First-principles data

formula  space group  case  functional  remark  K_0 [GPa]
LaWN2  P4/mmm  -  PBEsol  -  204
orthorhombic Hf3SnN  Cmcm  -  PET-OMat-S (machine-learned potential)  -  138
tetragonal RbAgCdSe2  I-4m2  -  MACE-MPA-0+D3(BJ) (machine-learned potential)  -  26
tetragonal CuCo2Sn  P4/mmm  -  SevenNet-l3i5 (machine-learned potential)  -  155
orthorhombic InGa3PNAs2  Pmm2  1/1 superlattice  PET-OMat-S (machine-learned potential)  -  72
orthorhombic CdTiAlGa  Pmm2  2/2 superlattice  MACE-MPA-0 (machine-learned potential)  -  98
monoclinic NaLiTiCrSe4  P2  2/2 superlattice  MACE-MPA-0 (machine-learned potential)  -  46
orthorhombic LuHfMnNi2  Pmmm  1/1 superlattice  PET-OMat-S (machine-learned potential)  -  107
tetragonal Tm2PdPtSb2  P-4m2  1/1 superlattice  MACE-MPA-0 (machine-learned potential)  -  102
orthorhombic Ti4CdAu  Pmmn  2/2 superlattice  PBEsol  doubtful: it relaxed to a cell whose proportions differ from the given one's by over 8%  126
Pd3Pt3Cu4  P2/m  1 + 1 superlattice  PBEsol  -  215
tetragonal EuLiTeH  P4/nmm  -  SevenNet-0 (machine-learned potential)  -  37